DFT results

With rev-vdW-DF2//r²SCAN+rVV10, we obtain for the reaction [C2H5O]* + Mo(PhEt)2 → [C2H5O]Mo(PhEt)* + PhEt (Mo(PhEt)2 = bis(ethylbenzene)molybdenum) at a full inhibitor layer of ethanol (bound by EtOH → C2H5O* + ½ H2; 5.9 per nm²) on pristine Mo(110) (cell footprint 1.54 nm²) (remark: not checked against measurements; from a constrained structure, not a true saddle) a transition-state energy relative to the separated reactants of 3.81 eV and a transition-state energy relative to the adsorbed state of 4.24 eV. With rev-vdW-DF2//r²SCAN+rVV10, we obtain for the reaction O-H* + MoCl5 → O-MoCl4* + HCl at a full inhibitor layer of acetic acid (bound by AcOH + OH* → C2H3O2* + H2O; 3.4 per nm²), less one molecule per cell, on a-SiO₂ with an OH site density of 4.1 sites/nm² (cell footprint 1.45 nm²) (remark: not checked against measurements; one patch of a glass that a learned potential made; the slab has a lower form) a transition-state energy relative to the separated reactants of 0.27 eV, a transition-state energy relative to the adsorbed state of 1.21 eV, a ΔETS, inhibited minus uninhibited surface, each at its best site of 0.58 eV, an E(adsorbed products) − E(separated reactants) of -0.33 eV and a reaction energy between isolated reactants and isolated products of -0.12 eV. Calculations on the reaction Si-O + H2O → Si-OH + H-O of one molecule with one Si-O bond in glassy SiO_x at x = 1.5 (Si₄₄O₆₆ structural model) (one typical bond, r = 1.64 Å, θ(Si–O–Si) = 124°, nearest neighbors of attacked Si: 4 O, of leaving O: 2 Si) with r²SCAN+rVV10 (remark: barely checked against measurements; the glass is a bond-switching model; probably about 0.2 eV too low, to judge by coupled cluster on molecules; the highest of 2 saddles; a higher saddle may lie on the way) yield a relative TS energy ΔETS (w.r.t. the gas-phase reactant and guest-free glass) of 1.44 eV and a reaction barrier measured from the molecule's most stable state beside the bond of 2.09 eV. Calculations on the reaction O-H* + MoOCl4 → O-MoOCl3* + HCl at a full inhibitor layer of (dimethylamino)trimethylsilane (bound by SiMe3(NMe2) + H* → SiC3H9* + C2H7N; 2.7 per nm²), less one molecule per cell, on amorphous Al2O3 with 7.2 OH per nm² (1.11 nm² cell) with rev-vdW-DF2//r²SCAN+rVV10 (remark: not checked against measurements; one patch of a glass that a learned potential made; the slab has a lower form) yield a transition-state energy relative to the separated reactants of -0.53 eV, a transition-state energy relative to the adsorbed state of 0.21 eV, a ΔETS, inhibited minus uninhibited surface, each at its best site of 0.46 eV, an E(adsorbed products) − E(separated reactants) of -1.29 eV and a reaction energy between isolated reactants and isolated products of -1.08 eV. With r²SCAN+rVV10, we obtain for the reaction Si-O + H2O → Si-OH + H-O of one molecule with one Si-O bond in organosilicate glass (SiCOH) with CH3/Si = 2/3 (Si₂₇C₁₈O₄₅H₅₄ model) (for one representative 1.63 Å Si–O bond, attacked Si coordinated by 3 O and 1 C, leaving O by 2 Si, Si–O–Si angle 145°) (remark: barely checked against measurements; the glass is a bond-switching model; probably about 0.2 eV too low, to judge by coupled cluster on molecules) a relative TS energy ΔETS (w.r.t. the gas-phase reactant and guest-free glass) of 1.36 eV and a reaction barrier measured from the molecule's most stable state beside the bond of 1.86 eV. With rev-vdW-DF2//r²SCAN+rVV10, we obtain for the reaction Si2Cl6 → Si2Cl6* (between the inhibitors) at a full inhibitor layer of (dimethylamino)trimethylsilane (bound by SiMe3(NMe2) → SiC5H14N* + ½ H2; 2.0 per nm²) on pristine W(110) (cell footprint 1.48 nm²) (remark: not checked against measurements; the inhibitors move aside, over an unknown barrier; the top may be a constrained point on the way into the layer) a transition-state energy relative to the separated reactants of 0.84 eV and a transition-state energy relative to the adsorbed state of 1.27 eV. With HSE06-D3(BJ)//r²SCAN+rVV10, we obtain for the reaction [C6H6N]* + Ru(EtCp)2 → EtCp* + [C6H6N]Ru(EtCp) (Ru(EtCp)2 = bis(ethylcyclopentadienyl)ruthenium) at a full inhibitor layer of aniline (bound by aniline + OH* → C6H6N* + H2O; 4.2 per nm²), less one molecule per cell, on Cu₂O(100) with 5.6×10¹⁴ cm⁻² bridging OH (copper native oxide model) (cell footprint 1.43 nm²) (remark: not checked against measurements; a surface atom is drawn up, over an unknown barrier; from a constrained structure, not a true saddle) a transition-state energy relative to the separated reactants of 4.51 eV and a transition-state energy relative to the adsorbed state of 5.36 eV. Calculations on the reaction Mo(C6H6)2 → C12H11Mo* + H* (by C-H scission, on the surface's metal atoms) at a full inhibitor layer of acetylacetone (enol) (bound by Hacac → C5H7O2* + ½ H2; 3.4 per nm²), less one molecule per cell, on bare TiN(100) (1.78 nm² cell) with optB88-vdW//r²SCAN+rVV10 (remark: not checked against measurements; a structure isn't fully relaxed; from a constrained structure, not a true saddle) yield a transition-state energy relative to the separated reactants of 2.44 eV and a ΔETS, inhibited minus uninhibited surface, each at its best site of 2.12 eV. With optB88-vdW//r²SCAN+rVV10, we obtain for the reaction [C2H5O]* + Ru(tmm)(CO)3 → [C2H5O]Ru(tmm)(CO)2* + CO (Ru(tmm)(CO)3 = tricarbonyl(trimethylenemethane)ruthenium) at a full inhibitor layer of ethanol (bound by EtOH → C2H5O* + ½ H2; 4.2 per nm²), less one molecule per cell, on bare Pt(111) (1.67 nm² cell) (remark: not checked against measurements) a transition-state energy relative to the separated reactants of 0.97 eV, a transition-state energy relative to the adsorbed state of 1.77 eV, an E(adsorbed products) − E(separated reactants) of 0.60 eV and a reaction energy between isolated reactants and isolated products of 0.80 eV. Calculations on the reaction O-H* + Hf(NMe2)4 → O-Hf(NMe2)3* + HNMe2 (Hf(NMe2)4 = tetrakis(dimethylamido)hafnium) at a full inhibitor layer of hexanethiol (bound by HexSH + OH* → C6H13S* + H2O; 4.2 per nm²) on a-HfO₂ with an OH site density of 6.7 sites/nm² (cell footprint 1.19 nm²) with rev-vdW-DF2//r²SCAN+rVV10 (remark: not checked against measurements; a higher saddle may lie on the way; one patch of a glass that a learned potential made; the top may be a constrained point on the way into the layer) yield a transition-state energy relative to the separated reactants of 2.55 eV and a ΔETS, inhibited minus uninhibited surface, each at its best site of 4.22 eV. With optB88-vdW//r²SCAN+rVV10, we obtain for the reaction AlMe2(OiPr) → AlMe(OiPr)* + Me* (AlMe2(OiPr) = isopropoxodimethylaluminium) at a full inhibitor layer of acetic acid (bound by AcOH → C2H3O2* + ½ H2; 7.6 per nm²) on pristine Ru(0001) (cell footprint 1.57 nm²) (remark: not checked against measurements; from a constrained structure, not a true saddle) a transition-state energy relative to the separated reactants of 3.51 eV and a transition-state energy relative to the adsorbed state of 4.55 eV. With PBE0-D3(BJ) on r²SCAN+rVV10 geometries, we obtain for the reaction Si-O + HF → Si-F + H-O of one molecule with one Si-O bond in OSG (SiCOH) with a Si-CH₂-Si to Si-O-Si ratio of 1:3 (Si₃₂C₁₆O₄₈H₃₂ cell) (one typical bond, r = 1.63 Å, θ(Si–O–Si) = 128°, nearest neighbors of attacked Si: 4 O, of leaving O: 2 Si) (remark: barely checked against measurements; the glass is a bond-switching model; probably about 0.2 eV too low, to judge by coupled cluster on molecules) a relative TS energy ΔETS (w.r.t. the gas-phase reactant and guest-free glass) of 1.20 eV and a reaction barrier measured from the molecule's most stable state beside the bond of 1.52 eV. Calculations on the reaction N-H* + Ru(EtCp)2 → N-Ru(EtCp)* + EtCpH (Ru(EtCp)2 = bis(ethylcyclopentadienyl)ruthenium) at a full inhibitor layer of butanoic acid (bound by nPrCOOH + NH2* → C4H7O2* + NH3; 4.3 per nm²) on amorphous Si3N4 with 4.3 NH2 and 4.3 NH per nm² (1.16 nm² cell) with ωB97M-V//r²SCAN+rVV10 (remark: not checked against measurements; from a constrained structure, not a true saddle; its edge-sharing tetrahedra may be unusually reactive; one patch of a glass that a learned potential made; the slab has a lower form) yield a transition-state energy relative to the separated reactants of 5.57 eV, a transition-state energy relative to the adsorbed state of 6.55 eV and a ΔETS, inhibited minus uninhibited surface, each at its best site of 3.58 eV. Calculations on the reaction HfCp(NMe2)3 → Hf(C5H5)(NMe2)2* + NMe2* (HfCp(NMe2)3 = (cyclopentadienyl)tris(dimethylamido)hafnium) at a full inhibitor layer of 1,3-dimethylimidazol-2-ylidene (bound by IMe → C5H7N2* + ½ H2; 3.4 per nm²) on pristine Cu(111) (cell footprint 1.48 nm²) with r²SCAN+rVV10 (remark: not checked against measurements; a surface atom is drawn up, over an unknown barrier; from a constrained structure, not a true saddle) yield a transition-state energy relative to the separated reactants of 2.93 eV, a transition-state energy relative to the adsorbed state of 3.75 eV and a ΔETS, inhibited minus uninhibited surface, each at its best site of 3.70 eV. With rev-vdW-DF2//r²SCAN+rVV10, we obtain for the reaction N-H* + BCl3 → N-BCl2* + HCl on amorphous Si₂N₂O (1.7 NH₂/nm², 3.4 OH/nm², 3.4 NH/nm²) (cell footprint 1.18 nm²) (remark: r2SCAN+rVV10 missed its lab check on barriers; its edge-sharing tetrahedra may be unusually reactive; one patch of a glass that a learned potential made; the slab has a lower form) a transition-state energy relative to the separated reactants of -0.74 eV. With PBE0-D3(BJ) on r²SCAN+rVV10 geometries, we obtain for the reaction Si-F + NH3 → Si-NH2 + HF of one molecule with one Si-F bond in Si₃₆F₈O₆₈ model of FSG (SiOF) containing 7 atom % F (at one 1.58 Å bond picked for a low transition state, with the attacked Si bonded to F at 1.58, O at 1.60, O at 1.61 and O at 1.62 Å, and the leaving F to Si at 1.58 Å, the 2nd of 2 such) (remark: barely checked against measurements; the glass is a bond-switching model; other bonds change too; probably about 0.2 eV too low, to judge by coupled cluster on molecules; the highest of 2 saddles) a relative TS energy ΔETS (w.r.t. the gas-phase reactant and guest-free glass) of 0.56 eV and a reaction barrier measured from the molecule's most stable state beside the bond of 1.02 eV. With PBE0-D3(BJ) on r²SCAN+rVV10 geometries, we obtain for the reaction Si-N + H2O → Si-OH + H-N of one molecule with one Si-N bond in Si₅₂N₅₆H₁₆ model of Si-rich a-SiN:H with 13% hydrogen content (mean value for 3 representative bonds) (remark: barely checked against measurements; the glass is a bond-switching model; probably about 0.2 eV too low, to judge by coupled cluster on molecules; many such bonds gave no path; at some sites the attacked bond doesn't fully break) a relative TS energy ΔETS (w.r.t. the gas-phase reactant and guest-free glass) of 1.35 eV. With ωB97M-V//r²SCAN+rVV10 with a CCSD(T) cluster correction, we obtain for the reaction SiH2(g) + CH3* → CH2(SiH3)* (insertion in a surface bond) at a surface Si atom at a step's edge on otherwise H-covered 4H-SiC(000-1) with bilayer steps (a neighbouring Si bears H, 2.62 nm² cell) (remark: not checked against measurements; a structure isn't fully relaxed) a transition-state energy relative to the separated reactants of 0.71 eV. Calculations on the reaction O-H* + MoCl5 → O-MoCl4* + HCl at a full inhibitor layer of butylphosphonic acid (bound by BuPO3H2 + OH* → PC4H10O3* + H2O; 3.4 per nm²), less one molecule per cell, on a-TiO₂ with an OH site density of 4.1 sites/nm² (cell footprint 1.46 nm²) with optB88-vdW//r²SCAN+rVV10 (remark: not checked against measurements; from a constrained structure, not a true saddle; one patch of a glass that a learned potential made; the reference layer relaxed to a lower form) yield a transition-state energy relative to the separated reactants of 0.56 eV, a transition-state energy relative to the adsorbed state of 1.85 eV and a ΔETS, inhibited minus uninhibited surface, each at its best site of 1.46 eV. Calculations on the reaction MoO2Cl2 → MoOCl2* + O* at a full inhibitor layer of 3-hexyne (bound by hexyne → C6H9* + H*; 2.6 per nm²) on clean C54-TiSi₂(001) (cell footprint 1.57 nm²) with rev-vdW-DF2//r²SCAN+rVV10 (remark: not checked against measurements; from a constrained structure, not a true saddle; its electronic state is in doubt; the slab has a lower form) yield a transition-state energy relative to the separated reactants of -1.85 eV, a transition-state energy relative to the adsorbed state of 0.95 eV and a ΔETS, inhibited minus uninhibited surface, each at its best site of 3.04 eV. Calculations on the reaction O-H* + HfCl4 → O-HfCl3* + HCl at a full inhibitor layer of acetylacetone (enol) (bound by Hacac + OH* → C5H7O2* + H2O; 3.1 per nm²), less one molecule per cell, on a-Ta₂O₅ with an OH site density of 4.7 sites/nm² (cell footprint 1.27 nm²) with ωB97M-V//r²SCAN+rVV10 (remark: not checked against measurements; from a constrained structure, not a true saddle; one patch of a glass that a learned potential made; the slab has a lower form) yield a transition-state energy relative to the separated reactants of -1.75 eV, a transition-state energy relative to the adsorbed state of 0.96 eV and a ΔETS, inhibited minus uninhibited surface, each at its best site of -0.38 eV. With HSE06-D3(BJ)//r²SCAN+rVV10, we obtain for the reaction Hf(OtBu)4 → Hf(OtBu)3* + OtBu* (Hf(OtBu)4 = tetrakis(tert-butoxo)hafnium) on hydroxylated m-ZrO₂(1̄11) surface (4.5 bridging OH/nm²) (cell footprint 1.33 nm²) (remark: r2SCAN+rVV10 missed its lab check on barriers; a lower path may exist; crowded by its periodic images; the saddle may be that of another motion) a transition-state energy relative to the separated reactants of -1.80 eV.